formula  symmetry  functional  result
Fe3Co5 intermetallic  Amm2  DFT (r2SCAN)  magnetisation 2.33 T; spin polarisation at Fermi level -60 %
neodymium ruthenium phosphide NdRu4P12  Im-3  DFT (r2SCAN)  plasma frequency 1.57 eV; rms Fermi velocity 2.21 ×10⁵ m/s; resistivity times mean free path 52.4 ×10⁻¹⁶ Ω m²
rubidium potassium uranium bromide Rb2KUBr6  C2/m  hybrid DFT (HSE06)  sizes of the largest moments within atomic spheres (U) 2.78 μB
C16H14Cl2N2O2  P-1  r²SCAN+rVV10  mean Bader charge (C) 0.16 e; mean Bader charge (H) 0.15 e; mean Bader charge (O) -1.22 e; mean Bader charge (N) -0.86 e; mean Bader charge (Cl) -0.27 e
Zr2TiAu  P42/mmc  DFT (r2SCAN)  mean Bader basin volume (Zr) 17.2 Å³; mean Bader basin volume (Ti) 14.5 Å³; mean Bader basin volume (Au) 29.2 Å³
tantalum niobium boride TaNb2B6  P6/mmm  DFT (r2SCAN)  reflectance (450 nm) 65 %; reflectance (550 nm) 70 %; reflectance (633 nm) 70 %; reflectance (650 nm) 70 %
thallium tantalum oxide Tl2Ta2O7  Fd-3m  DFT (r2SCAN)  formation energy -2.27 eV per atom
ordered AgIn0.5Ga0.5S2  I-4  DFT (r2SCAN)  electron mass (in the ab plane) 0.18 m_e; electron mass (along c) 0.16 m_e